Computed values

According to WC, SnGe$_{2}$Si$_{9}$ (space group Cm, No. 8) (remark: doubtful: it includes the strain energy of another functional's geometry) has a mixing enthalpy with respect to R3m GeSi$_{3}$ and R3m SnSi$_{3}$ of -0.157 meV per atom.